First-principles data

formula	case	method	remark	molecular adsorption energy (negative if bound) [eV]
a-SiO2 (4.1 OH/nm²)	tetraisopropoxohafnium adsorbed on a full inhibitor layer of bis(dimethylamino)dimethylsilane (bound by SiMe2(NMe2)2 + H* → SiC4H12N* + C2H7N; 2.1 per nm²), less one molecule per cell,, in-plane cell area 1.45 nm²	HSE06-D3(BJ)//r2SCAN+rVV10	not checked against measurements; crowded by its periodic images; one patch of a glass that a learned potential made; the reference layer relaxed to a lower form; the slab has a lower form	-1.31
bare ruthenium(0001)	H2O adsorbed on a full inhibitor layer of (dimethylamino)trimethylsilane (bound by SiMe3(NMe2) → SiC5H14N* + ½ H2; 1.9 per nm²), in-plane cell area 1.57 nm²	RPBE//r2SCAN+rVV10	r2SCAN+rVV10 missed its lab check on layers' densities and losses	0.24
amorphous Si3N4 with 4.3×10¹⁴ cm⁻² NH2 and 4.3×10¹⁴ cm⁻² NH	MoO2Cl2 adsorbed on a full inhibitor layer of benzoic acid (bound by PhCOOH + NH2* → C7H5O2* + NH3; 4.3 per nm²), less one molecule per cell,, in-plane cell area 1.16 nm²	HSE06-D3(BJ)//r2SCAN+rVV10	not checked against measurements; one patch of a glass that a learned potential made; the slab has a lower form	-0.76
bare W(110)	Mo(CO)6 adsorbed on a full inhibitor layer of hexafluoroacetylacetone (enol) (bound by Hhfac → C5HO2F6* + ½ H2; 2.0 per nm²), 1.48 nm² cell	optB88-vdW//r2SCAN+rVV10	not checked against measurements	-0.81